monoclinic AcCe2Rb3Se6 (space group C2/m); r2SCAN+rVV10; shortest Ce–Se bond length: 3.01 Å; shortest Ac–Se bond length: 3.11 Å; shortest Rb–Se bond length: 3.41 Å